Relaxed structures from a DFT study of these cases:
- an O vacancy with added NH near the interface of monoclinic HfO2(001) on amorphous SiO2
- an O vacancy near the interface of monoclinic HfO2(001) on amorphous SiO2

They can include metastable forms and reference structures, such as a clean host or a free molecule. Learned potentials proposed many of the starting structures, and made any amorphous part.

A periodic cell (HHf50NO177Si39, charge +1, net moment 1 μB), relaxed in HSE06:
268
Lattice="11.4649 0 0 0.1224 11.5557 0 0 0 26.6217" pbc="T T T"
O 10.501 1.833 0.111
O 0.528 4.087 0.055
O 2.881 8.651 0.089
O 7.941 8.836 0.099
O 3.459 11.333 0.094
O 1.189 6.737 0.213
O 6.162 4.165 0.313
O 2.781 2.311 0.507
O 9.631 5.302 0.521
O 0.591 9.311 0.516
O 7.457 0.264 0.618
O 5.459 7.03 0.742
Hf 5.69 11.413 0.692
Hf 3.554 6.795 0.948
Hf 10.002 9.021 0.979
Hf 0.786 2.237 1.23
Hf 7.76 4.489 1.262
Hf 9.122 0.795 1.413
Hf 4.732 3.204 1.403
Hf 0.132 5.591 1.593
Hf 2.41 10.105 1.556
Hf 6.823 7.996 1.68
O 1.201 0.323 1.782
O 8.313 2.688 1.823
O 3.621 4.915 1.759
O 5.86 9.738 1.889
O 10.629 7.356 2.005
O 5.471 1.453 2.363
O 10.129 10.695 2.399
O 0.909 3.781 2.546
O 7.743 6.172 2.468
O 3.287 8.358 2.563
O 10.824 1.749 2.743
O 8.618 8.672 2.718
O 6.303 4.02 2.832
O 1.673 6.273 2.828
O 3.861 10.966 2.784
O 3.544 2.86 3.227
O 10.324 5.119 3.228
O 8.143 0.56 3.286
O 1.252 9.743 3.27
O 5.884 7.583 3.486
Hf 0.217 0.005 3.658
Hf 7.149 2.293 3.696
Hf 2.621 4.624 3.701
Hf 9.495 6.973 3.713
Hf 4.838 9.353 3.749
Hf 3.97 1.059 4.034
Hf 1.769 7.937 4.133
Hf 8.666 10.303 4.103
Hf 10.859 3.357 4.162
Hf 6.316 5.694 4.182
O 1.938 0.793 4.415
O 8.857 3.042 4.514
O 4.322 5.393 4.485
O 6.656 10.031 4.463
O 11.227 7.564 4.568
O 5.862 1.322 5.038
O 10.546 10.561 5.048
O 1.307 3.645 5.105
O 8.218 5.938 5.121
O 3.643 8.258 5.158
O 11.157 1.474 5.34
O 4.38 10.728 5.35
O 6.607 3.785 5.391
O 2.069 6.083 5.418
O 8.956 8.391 5.373
O 3.597 2.055 5.902
O 1.364 8.98 5.918
O 8.282 11.307 5.925
O 10.499 4.392 5.958
O 5.957 6.603 6.05
Hf 1.597 1.745 6.287
Hf 8.484 4.063 6.349
Hf 10.856 8.628 6.342
Hf 6.284 10.969 6.296
Hf 3.93 6.364 6.377
Hf 9.905 0.426 6.712
Hf 5.318 2.759 6.72
Hf 3.107 9.663 6.744
Hf 0.774 5.072 6.79
Hf 7.701 7.356 6.792
O 2.141 11.454 7.048
O 8.973 2.244 7.137
O 4.367 4.54 7.146
O 6.719 9.132 7.107
O 11.318 6.864 7.24
O 10.878 10.286 7.647
O 6.208 1.057 7.662
O 1.65 3.361 7.718
O 8.572 5.661 7.775
O 4 7.967 7.766
O 4.787 10.526 7.934
O 0.106 1.295 7.953
O 7.022 3.63 7.996
O 2.45 5.923 8.042
O 9.356 8.198 8.034
O 8.826 0.087 8.519
O 4.278 2.436 8.542
O 2.006 9.307 8.506
O 11.154 4.713 8.621
O 6.663 7.04 8.678
Hf 7.912 1.877 8.901
Hf 5.668 8.813 8.937
Hf 1.09 11.118 8.875
Hf 3.321 4.212 8.972
Hf 10.234 6.518 9.065
Hf 4.704 0.602 9.287
Hf 0.16 2.899 9.374
Hf 7.098 5.213 9.433
Hf 2.487 7.561 9.448
Hf 9.377 9.839 9.355
O 2.709 0.258 9.677
O 7.392 9.538 9.733
O 9.639 2.445 9.874
O 5.092 4.899 9.86
O 0.527 7.108 9.928
O 11.254 10.139 10.204
O 6.587 0.85 10.257
O 2.021 3.185 10.315
O 8.959 5.394 10.41
O 4.42 7.744 10.39
O 7.339 3.299 10.534
O 5.14 10.234 10.515
O 0.468 0.999 10.553
O 2.828 5.607 10.641
O 9.694 7.921 10.731
O 4.319 1.626 11.079
O 2.107 8.843 11.106
O 8.969 10.955 11.14
O 11.253 3.881 11.258
Hf 2.322 1.217 11.528
O 6.71 6.128 11.503
Hf 9.219 3.631 11.585
Hf 4.707 5.937 11.613
Hf 7.064 10.456 11.603
Hf 0.114 8.261 11.708
Hf 6.133 2.207 11.79
Hf 10.755 11.538 11.826
Hf 3.845 9.478 11.893
Hf 1.551 4.598 12.03
Hf 8.412 7.027 12.353
O 7.531 8.758 12.38
O 3.02 11.151 12.361
O 5.014 3.868 12.488
O 1.457 6.888 12.585
O 11.025 9.847 12.717
O 9.634 1.652 12.795
O 7.197 0.674 12.885
O 2.54 2.9 12.862
O 7.611 3.075 13.047
O 4.003 7.725 13.002
O 9.354 4.939 13.091
O 5.453 10.513 13.089
O 0.676 0.655 13.167
O 10.474 7.077 13.182
O 3.291 5.4 13.274
Si 4 3.125 13.535
O 4.779 1.619 13.623
Si 8.247 1.706 13.638
Si 2.719 6.891 13.584
O 0.478 4.79 13.664
Si 10.586 5.586 13.933
Si 5.027 0.062 14.228
O 8.033 6.892 14.341
O 1.603 9.818 14.274
Si 0.803 11.267 14.465
O 3.921 3.563 15.056
O 2.327 7.4 15.08
O 10.769 10.987 15.073
O 3.915 11.074 15.078
O 8.201 1.674 15.267
O 6.127 0.244 15.393
O 10.407 5.392 15.542
Si 1.622 8.793 15.534
O 8.965 9.042 15.57
O 1.484 0.388 15.729
Si 8.187 7.617 15.74
O 11.547 8.623 15.965
Si 10.348 9.729 16.009
Si 6.905 1.365 16.226
Si 2.885 11.124 16.295
O 6.711 7.855 16.368
O 6.014 2.726 16.462
Si 4.623 3.547 16.48
O 2.468 9.588 16.681
O 4.817 5.138 16.846
O 8.912 6.805 16.979
Si 10.184 5.819 17.074
O 3.543 2.984 17.528
O 10.204 10.265 17.511
O 3.4 0.327 17.565
O 11.496 6.602 17.622
O 7.22 0.759 17.693
O 4.554 7.705 17.699
Si 6.082 8.314 17.75
Si 4.083 6.182 17.83
O 6.329 9.88 17.904
O 2.531 6.01 18.048
O 9.988 4.642 18.22
Si 3.075 1.688 18.371
O 1.509 1.733 18.707
Si 7.049 11.082 18.724
Si 1.118 6.38 18.769
O 6.66 7.623 19.123
Si 10.069 10.562 19.072
N 4.91 5.551 19.282
O 10.761 0.35 19.414
O 8.474 10.683 19.392
O 3.997 1.757 19.685
Si 10.704 4.344 19.675
H 4.642 4.65 19.683
O 0.654 5.142 19.691
O 1.335 7.695 19.65
Si 0.385 1.448 19.845
O 10.757 9.37 19.932
O 5.951 11.394 19.863
O 11.002 2.803 19.992
Si 6.235 6.435 20.083
O 7.418 5.42 20.33
Si 0.735 8.911 20.514
O 1.834 10.108 20.456
Si 4.826 0.792 20.681
O 9.819 4.849 20.937
O 1.186 0.983 21.192
O 5.396 6.799 21.413
O 3.683 -0.001 21.537
O 5.848 1.733 21.492
Si 8.371 4.996 21.59
Si 2.202 11.226 21.587
O 5.248 4.207 21.936
O 0.563 8.469 22.06
O 7.761 3.595 22.17
Si 6.259 2.996 22.381
Si 5.024 5.691 22.572
O 8.301 6.217 22.664
O 1.729 10.597 23.018
O 3.535 5.815 23.089
Si 0.752 9.329 23.42
O 6.023 5.862 23.807
O 6.049 2.481 23.895
O 10.779 9.816 23.939
Si 7.416 6.637 23.984
O 7.115 8.189 24.237
O 10.138 0.699 24.333
O 11.236 2.979 24.421
O 1.703 4.67 24.357
O 8.286 10.414 24.488
O 3.529 1.441 24.591
Si 3.204 5.176 24.564
O 1.338 8.406 24.602
O 10.711 5.495 24.754
Si 9.812 10.765 24.801
Si 4.801 2.436 24.909
O 4.155 3.904 24.891
Si 0.328 4.352 25.072
Si 11.097 1.607 25.215
O 8.16 6.036 25.28
Si 7.277 9.429 25.298
O 1.134 1.071 25.673
O 3.451 6.229 25.694
O 5.947 10.211 25.713
Si 9.694 6.215 25.778
Si 2.766 1.1 25.986
O 10.151 7.72 26.007
Si 1.382 8.218 26.202
O 5.213 1.845 26.372
O 9.976 10.758 26.415

A periodic cell (HHf50NO177Si39, charge +2), relaxed in HSE06:
268
Lattice="11.4649 0 0 0.1224 11.5557 0 0 0 26.6217" pbc="T T T"
O 0.559 4.071 0.05
O 10.508 1.829 0.105
O 2.897 8.634 0.105
O 7.958 8.827 0.107
O 3.462 11.309 0.106
O 1.202 6.732 0.225
O 6.15 4.134 0.306
O 2.801 2.28 0.526
O 9.667 5.28 0.545
O 0.608 9.3 0.523
O 7.467 0.244 0.629
Hf 5.703 11.386 0.643
O 5.471 6.988 0.78
Hf 3.557 6.768 0.941
Hf 10.014 9.006 0.965
Hf 0.798 2.223 1.211
Hf 7.759 4.484 1.227
Hf 9.139 0.783 1.395
Hf 4.724 3.178 1.378
Hf 0.144 5.578 1.577
Hf 2.415 10.087 1.558
Hf 6.831 7.994 1.665
O 1.201 0.3 1.794
O 8.31 2.681 1.81
O 3.607 4.887 1.768
O 5.841 9.72 1.885
O 10.646 7.349 2.019
O 5.476 1.447 2.372
O 10.14 10.687 2.414
O 0.916 3.768 2.544
O 7.758 6.16 2.46
O 3.287 8.344 2.587
O 10.829 1.742 2.736
O 8.624 8.665 2.719
O 6.311 4.021 2.819
O 1.674 6.266 2.847
O 3.852 10.95 2.811
O 3.549 2.84 3.247
O 10.342 5.112 3.243
O 8.157 0.552 3.289
O 1.26 9.726 3.308
O 5.909 7.579 3.502
Hf 0.337 11.541 3.644
Hf 7.143 2.277 3.658
Hf 2.623 4.604 3.683
Hf 9.5 6.958 3.692
Hf 4.837 9.331 3.741
Hf 3.973 1.04 4.024
Hf 10.859 3.341 4.137
Hf 6.324 5.682 4.149
Hf 1.771 7.916 4.14
Hf 8.672 10.292 4.085
O 1.938 0.781 4.423
O 8.854 3.036 4.504
O 4.324 5.395 4.472
O 6.655 10.038 4.454
O 11.227 7.558 4.585
O 5.862 1.299 5.042
O 1.301 3.611 5.11
O 8.215 5.918 5.117
O 10.551 10.528 5.067
O 3.646 8.231 5.179
O 11.147 1.45 5.332
O 6.596 3.764 5.377
O 2.065 6.047 5.429
O 8.942 8.37 5.37
O 4.37 10.686 5.376
O 3.599 2.003 5.937
O 8.285 11.282 5.933
O 10.496 4.37 5.966
O 1.38 8.908 6.01
O 5.962 6.566 6.059
Hf 1.594 1.713 6.265
Hf 8.478 4.053 6.314
Hf 3.942 6.345 6.344
Hf 10.846 8.611 6.333
Hf 6.287 10.955 6.275
Hf 9.905 0.417 6.691
Hf 5.329 2.735 6.693
Hf 0.762 5.042 6.764
Hf 7.699 7.342 6.766
Hf 3.125 9.636 6.762
O 2.093 11.385 7.042
O 8.97 2.237 7.131
O 4.337 4.505 7.127
O 6.686 9.102 7.096
O 11.31 6.834 7.251
O 6.213 1.039 7.663
O 1.65 3.346 7.717
O 10.886 10.273 7.673
O 8.563 5.656 7.773
O 3.991 7.925 7.788
O 0.099 1.289 7.944
O 4.78 10.509 7.948
O 7.014 3.627 7.981
O 2.437 5.903 8.049
O 9.355 8.195 8.016
O 8.839 0.1 8.51
O 4.33 2.438 8.568
O 11.168 4.701 8.657
O 6.659 7.037 8.706
O 2.091 9.303 8.724
Hf 7.909 1.878 8.879
Hf 3.315 4.154 8.929
Hf 5.669 8.8 8.922
Hf 1.08 11.102 8.867
Hf 10.224 6.501 9.04
Hf 4.71 0.587 9.269
Hf 9.376 9.849 9.309
Hf 0.144 2.862 9.353
Hf 7.095 5.194 9.403
Hf 2.464 7.438 9.408
O 2.698 0.34 9.587
O 7.394 9.595 9.674
O 9.626 2.436 9.89
O 5.053 4.918 9.852
O 0.482 7.164 9.966
O 11.265 10.082 10.249
O 6.59 0.858 10.261
O 2.035 3.097 10.291
O 8.949 5.376 10.388
O 0.455 0.958 10.527
O 7.315 3.306 10.522
O 4.345 7.759 10.453
O 5.176 10.225 10.514
O 2.748 5.565 10.645
O 9.567 7.954 10.704
O 4.32 1.537 11.117
O 8.981 10.987 11.098
O 11.272 3.763 11.309
Hf 2.322 1.133 11.488
O 6.676 6.085 11.531
O 2.077 8.46 11.545
Hf 7.096 10.522 11.545
Hf 9.207 3.654 11.583
Hf 4.694 5.894 11.612
Hf 11.309 8.393 11.685
Hf 6.126 2.22 11.786
Hf 10.6 0.077 11.851
Hf 1.599 4.434 11.965
Hf 4.075 9.441 11.995
O 2.874 10.898 12.083
O 7.38 8.766 12.309
Hf 8.299 7.057 12.386
O 4.931 3.844 12.497
O 1.642 7.471 12.499
O 9.625 1.682 12.842
O 10.881 9.941 12.76
O 7.2 0.71 12.88
O 2.52 2.81 12.868
O 7.61 3.114 13.028
O 0.719 0.652 13.145
O 9.43 4.986 13.058
O 4.162 7.698 13.123
O 5.451 10.55 13.091
O 3.171 5.473 13.19
O 10.396 7.222 13.16
O 0.61 5.283 13.429
O 4.782 1.58 13.63
Si 3.977 3.037 13.567
Si 8.224 1.751 13.673
Si 2.825 6.965 13.668
Si 10.606 5.734 13.888
Si 5.055 0.06 14.292
O 7.999 6.934 14.333
O 1.564 9.856 14.283
Si 0.803 11.315 14.494
O 3.827 3.527 15.043
O 3.9 11.045 15.04
O 2.271 7.438 15.085
O 10.774 11.061 15.109
O 8.157 1.734 15.286
O 6.151 0.246 15.426
O 10.525 5.424 15.469
O 8.959 9.084 15.507
Si 1.581 8.847 15.562
O 1.523 0.459 15.706
Si 8.188 7.66 15.755
O 11.507 8.668 15.959
Si 10.314 9.782 16.019
Si 6.865 1.423 16.276
Si 2.898 11.165 16.302
O 5.942 2.762 16.409
O 6.75 7.889 16.412
Si 4.562 3.634 16.478
O 4.71 5.219 16.69
O 2.436 9.646 16.687
O 8.988 6.812 16.895
Si 10.261 5.837 17.032
O 3.46 0.387 17.518
O 3.514 3.032 17.535
O 10.146 10.282 17.518
O 0.084 6.63 17.581
O 7.177 0.818 17.73
O 4.567 7.733 17.655
Si 6.075 8.331 17.801
Si 4.153 6.179 17.901
O 6.336 9.916 17.883
O 2.555 6.058 17.989
O 10.042 4.648 18.147
Si 3.086 1.723 18.372
O 1.516 1.684 18.684
Si 1.177 6.397 18.741
Si 7.022 11.101 18.743
Si 10.043 10.583 19.091
O 6.637 7.688 19.182
N 4.905 5.622 19.296
O 10.752 0.366 19.401
O 8.454 10.729 19.409
Si 10.724 4.369 19.636
O 1.322 7.72 19.631
O 3.991 1.767 19.688
H 4.605 4.746 19.7
O 0.669 5.168 19.656
Si 0.385 1.458 19.83
O 11.025 2.825 19.943
O 10.74 9.389 19.935
O 5.92 11.393 19.877
Si 6.151 6.437 20.085
O 7.417 5.48 20.339
Si 0.724 8.919 20.505
O 1.814 10.127 20.458
Si 4.81 0.807 20.696
O 9.817 4.857 20.884
O 1.165 1 21.192
O 5.833 1.734 21.512
Si 8.366 5.006 21.55
O 3.66 0.022 21.552
O 5.554 6.858 21.551
Si 2.184 11.243 21.586
O 5.261 4.221 21.975
O 7.778 3.583 22.132
O 0.556 8.475 22.057
Si 6.274 3.011 22.37
Si 5.083 5.719 22.594
O 8.35 6.148 22.724
O 1.712 10.612 23.024
O 3.583 5.829 23.115
Si 0.76 9.325 23.413
O 6.071 2.483 23.898
O 6.04 5.798 23.892
Si 7.433 6.572 24.003
O 10.792 9.79 23.975
O 10.153 0.685 24.336
O 1.723 4.68 24.349
O 7.159 8.138 24.255
O 11.265 2.968 24.415
O 8.297 10.402 24.5
O 3.545 1.41 24.592
Si 3.236 5.162 24.555
O 1.36 8.405 24.602
O 10.727 5.481 24.769
Si 9.823 10.754 24.805
Si 4.819 2.417 24.893
O 4.138 3.868 24.942
Si 0.356 4.344 25.059
Si 11.111 1.601 25.206
O 8.164 6.005 25.344
Si 7.3 9.389 25.281
O 1.145 1.072 25.7
O 3.464 6.198 25.716
O 5.965 10.167 25.707
Si 9.708 6.189 25.79
Si 2.784 1.08 25.984
O 10.167 7.695 26.029
Si 1.4 8.21 26.196
O 5.222 1.807 26.365
O 9.983 10.757 26.429
